Ca3Cu7Ag2 (R-3m) was studied in DFT (r2SCAN), where its unscreened Drude plasma energy equals 4.46 eV, its lowest bare plasma energy over all polarisations equals 4.31 eV, its lowest plasmon energy ħω_pl equals 8.96 eV, its plasmonic quality factor −ε_1/ε_2 at 633 nm equals 1.6, its solar absorptance of an opaque sample equals 25 % and its visible light transmission (VLT) through a 10 nm film equals 45 %.
tetragonal Sc₃RuRh₂ (P4/mmm) was studied in DFT (r2SCAN), where its unscreened Drude plasma energy equals 5.14 eV, its lowest plasmon energy ħω_pl equals 10.90 eV, its plasmonic quality factor −ε_1/ε_2 at 633 nm equals 0.40, its solar absorptance of an opaque sample equals 41 %, its visible light transmission (VLT) through a 10 nm film equals 43 % and its width of the energy range where the principal components of Re ε differ in sign equals 0.00 eV.
rhombohedral Ti₈C₃ON₄ (R3̄m) was studied in DFT (r2SCAN), where its unscreened Drude plasma energy equals 5.11 eV, its lowest bare plasma energy over all polarisations equals 4.91 eV, its lowest plasmon energy ħω_pl equals 12.29 eV, its plasmonic quality factor −ε_1/ε_2 at 633 nm equals 0.40, its solar absorptance of an opaque sample equals 41 % and its visible light transmission (VLT) through a 10 nm film equals 53 %.
Within DFT (r2SCAN), orthorhombic La₂AlSi₂ (Pbam) is found to have an unscreened Drude plasma energy of 2.58 eV, a lowest bare plasma energy over all polarisations of 2.28 eV, a lowest plasmon energy ħω_pl of 13.85 eV, a solar absorptance of an opaque sample of 45 %, a visible light transmission (VLT) through a 10 nm film of 21 % and a width of the energy range where the principal components of Re ε differ in sign of 0.00 eV.
monoclinic TaNb₂Pd₈ (C2/m) was studied in DFT (r2SCAN), where its unscreened Drude plasma energy equals 2.92 eV, its lowest bare plasma energy over all polarisations equals 2.36 eV, its lowest plasmon energy ħω_pl equals 10.04 eV, its solar absorptance of an opaque sample equals 42 %, its visible light transmission (VLT) through a 10 nm film equals 16 % and its width of the energy range where the principal components of Re ε differ in sign equals 0.00 eV.
tetragonal Sc₄SnSe₃ (I4/mmm) was studied in DFT (r2SCAN), where its unscreened Drude plasma energy equals 4.10 eV, its lowest bare plasma energy over all polarisations equals 3.99 eV, its lowest plasmon energy ħω_pl equals 17.45 eV, its solar absorptance of an opaque sample equals 56 %, its visible light transmission (VLT) through a 10 nm film equals 39 % and its width of the energy range where the principal components of Re ε differ in sign equals 0.00 eV.
tetragonal ThPd₂Si₂ (I4/mmm) was studied in DFT (r2SCAN), where its unscreened Drude plasma energy equals 4.94 eV, its lowest bare plasma energy over all polarisations equals 4.38 eV, its lowest plasmon energy ħω_pl equals 15.35 eV, its solar absorptance of an opaque sample equals 46 %, its visible light transmission (VLT) through a 10 nm film equals 27 % and its width of the energy range where the principal components of Re ε differ in sign equals 0.00 eV.
Within DFT (r2SCAN), tetragonal Ba₂RhPd₃In₄ (P4̄m2) is found to have an unscreened Drude plasma energy of 3.92 eV, a lowest bare plasma energy over all polarisations of 2.78 eV, a lowest plasmon energy ħω_pl of 10.35 eV, a plasmonic quality factor −ε_1/ε_2 at 633 nm of 0.73, a solar absorptance of an opaque sample of 34 % and a visible light transmission (VLT) through a 10 nm film of 39 %.
Within DFT (r2SCAN), CaNi2Al10 (Cmcm) is found to have an unscreened Drude plasma energy of 3.82 eV, a lowest bare plasma energy over all polarisations of 2.85 eV, a lowest plasmon energy ħω_pl of 15.88 eV, a plasmonic quality factor −ε_1/ε_2 at 633 nm of 0.44, a solar absorptance of an opaque sample of 29 % and a visible light transmission (VLT) through a 10 nm film of 13 %.
Pd2CuZn (P4/mmm) was studied in DFT (r2SCAN), where its unscreened Drude plasma energy equals 5.76 eV, its lowest bare plasma energy over all polarisations equals 5.61 eV, its plasmonic quality factor −ε_1/ε_2 at 633 nm equals 0.49, its solar absorptance of an opaque sample equals 36 %, its visible light transmission (VLT) through a 10 nm film equals 28 % and its width of the energy range where the principal components of Re ε differ in sign equals 0.00 eV.
orthorhombic Cu₁₄AlSi (Amm2) was studied in DFT (r2SCAN), where its unscreened Drude plasma energy equals 6.24 eV, its lowest bare plasma energy over all polarisations equals 5.85 eV, its lowest plasmon energy ħω_pl equals 12.37 eV, its plasmonic quality factor −ε_1/ε_2 at 633 nm equals 1.3, its solar absorptance of an opaque sample equals 24 % and its visible light transmission (VLT) through a 10 nm film equals 30 %.
cubic MgNiRhAl (F4̄3m) was studied in DFT (r2SCAN), where its unscreened Drude plasma energy equals 5.38 eV, its lowest plasmon energy ħω_pl equals 17.02 eV, its plasmonic quality factor −ε_1/ε_2 at 633 nm equals 0.31, its solar absorptance of an opaque sample equals 40 %, its visible light transmission (VLT) through a 10 nm film equals 33 % and its average interband ε₂ between 800 and 2500 nm equals 24.
Within r2SCAN+rVV10, orthorhombic BaCuMgTe₃ (Cmcm) is found to have an unscreened Drude plasma energy of 2.08 eV, a lowest bare plasma energy over all polarisations of 1.53 eV, a lowest plasmon energy ħω_pl of 13.33 eV, a solar absorptance of an opaque sample of 72 %, a visible light transmission (VLT) through a 10 nm film of 87 % and a width of the energy range where the principal components of Re ε differ in sign of 0.00 eV.
hexagonal YMg₁₅ (P6̄m2) was studied in DFT (r2SCAN), where its unscreened Drude plasma energy equals 4.27 eV, its lowest bare plasma energy over all polarisations equals 2.98 eV, its lowest plasmon energy ħω_pl equals 10.94 eV, its plasmonic quality factor −ε_1/ε_2 at 633 nm equals 2.0, its solar absorptance of an opaque sample equals 16 % and its visible light transmission (VLT) through a 10 nm film equals 25 %.
Within DFT (r2SCAN), ScRuIrGa (Pmmm) is found to have an unscreened Drude plasma energy of 5.43 eV, a lowest bare plasma energy over all polarisations of 5.16 eV, a lowest plasmon energy ħω_pl of 13.37 eV, a solar absorptance of an opaque sample of 48 %, a visible light transmission (VLT) through a 10 nm film of 28 % and a width of the energy range where the principal components of Re ε differ in sign of 0.00 eV.
tetragonal Cu₁₄InGa (P4/mmm) was studied in DFT (r2SCAN), where its unscreened Drude plasma energy equals 7.82 eV, its lowest bare plasma energy over all polarisations equals 7.75 eV, its lowest plasmon energy ħω_pl equals 10.99 eV, its plasmonic quality factor −ε_1/ε_2 at 633 nm equals 2.5, its solar absorptance of an opaque sample equals 19 % and its visible light transmission (VLT) through a 10 nm film equals 45 %.
Within DFT (r2SCAN), tetragonal Ca₂Ru₂GeSi (P4mm) is found to have an unscreened Drude plasma energy of 2.32 eV, a lowest bare plasma energy over all polarisations of 1.26 eV, a lowest plasmon energy ħω_pl of 16.20 eV, a solar absorptance of an opaque sample of 52 %, a visible light transmission (VLT) through a 10 nm film of 33 % and a width of the energy range where the principal components of Re ε differ in sign of 0.08 eV.
Within DFT (r2SCAN), cubic Ti₃Ta₃N (Fd3̄m) is found to have an unscreened Drude plasma energy of 2.04 eV, a lowest plasmon energy ħω_pl of 20.34 eV, a solar absorptance of an opaque sample of 37 %, a visible light transmission (VLT) through a 10 nm film of 17 % and an average interband ε₂ between 800 and 2500 nm of 57.
rhombohedral Ca₂Cu₁₅Ag₂ (R3̄m) was studied in DFT (r2SCAN), where its unscreened Drude plasma energy equals 5.72 eV, its lowest bare plasma energy over all polarisations equals 5.30 eV, its lowest plasmon energy ħω_pl equals 7.79 eV, its plasmonic quality factor −ε_1/ε_2 at 633 nm equals 1.3, its solar absorptance of an opaque sample equals 24 % and its visible light transmission (VLT) through a 10 nm film equals 39 %.
Within DFT (r2SCAN), orthorhombic Sc₄P₃Se (Cmmm) is found to have an unscreened Drude plasma energy of 3.98 eV, a lowest bare plasma energy over all polarisations of 3.90 eV, a lowest plasmon energy ħω_pl of 1.01 eV, a spectral width of the transmission window above the plasmon of 0.00 eV, a solar absorptance of an opaque sample of 61 % and a visible light transmission (VLT) through a 10 nm film of 40 %.
Within DFT (r2SCAN), tetragonal Nb₅Pt₄Au (P4/mmm) is found to have an unscreened Drude plasma energy of 5.96 eV, a lowest bare plasma energy over all polarisations of 4.62 eV, a lowest plasmon energy ħω_pl of 13.37 eV, a plasmonic quality factor −ε_1/ε_2 at 633 nm of 0.31, a solar absorptance of an opaque sample of 35 % and a visible light transmission (VLT) through a 10 nm film of 18 %.
orthorhombic ScNiSi₃ (Cmmm) was studied in DFT (r2SCAN), where its unscreened Drude plasma energy equals 4.20 eV, its lowest bare plasma energy over all polarisations equals 2.58 eV, its lowest plasmon energy ħω_pl equals 18.28 eV, its solar absorptance of an opaque sample equals 46 %, its visible light transmission (VLT) through a 10 nm film equals 21 % and its width of the energy range where the principal components of Re ε differ in sign equals 0.00 eV.
hexagonal CaPtSb (P6̄m2) was studied in DFT (r2SCAN), where its unscreened Drude plasma energy equals 5.11 eV, its lowest bare plasma energy over all polarisations equals 4.45 eV, its lowest plasmon energy ħω_pl equals 13.88 eV, its interband transition threshold equals 0.63 eV, its solar absorptance of an opaque sample equals 48 % and its visible light transmission (VLT) through a 10 nm film equals 44 %.
Within DFT (r2SCAN), tetragonal HfTiZnAl (P4mm) is found to have an unscreened Drude plasma energy of 3.90 eV, a lowest bare plasma energy over all polarisations of 2.89 eV, a lowest plasmon energy ħω_pl of 16.36 eV, a plasmonic quality factor −ε_1/ε_2 at 633 nm of 0.00, a solar absorptance of an opaque sample of 41 % and a visible light transmission (VLT) through a 10 nm film of 24 %.